DFT results

According to r2SCAN, the (0001) surface of Hf1 O1 Zr1 (space group P31m, No. 157) has a surface energy of 1.69 J/m2.
According to Boltzmann equation in r²SCAN+U, Ba1 Cu2 O4 (space group Fmmm, No. 69) (temperature: 300) has a mean lattice thermal conductivity at 300 K by the Boltzmann equation in r2SCAN+U of 13.73 W/(m K), a lattice thermal conductivity in r2SCAN+U at 300 K in the worst direction of 4.08 W/(m K), a ratio of the lattice thermal conductivity in r2SCAN+U at 300 K in the best direction to that in the worst of 7.6, a mean width of the phonons, as a share of their frequency, in r2SCAN+U at 300 K of 1.4 % and a share of the lattice thermal conductivity that is tunnelling between modes at 300 K by the Boltzmann equation in r2SCAN+U of 2.47 %.
At the phonons alone in PBEsol, with the spins held in order, at 300 K level, Fe1 Ni6 Zn1 (space group Fm-3m, No. 225) shows a phonon-limited resistivity at 300 K of 3.70 μΩ cm and a phonon-limited mean free path of electrons at 300 K of 36.3 nm.
At the phonons at Γ and the response to a field (r²SCAN+rVV10) level, Cs1 Pb1 Sb1 (space group P3m1, No. 156) (temperature: 600, bands: hse06, carriers: holes, doping: 19) shows a static permittivity, as AMSET was given it of 14.2 and a polar phonon's effective energy of 11 meV.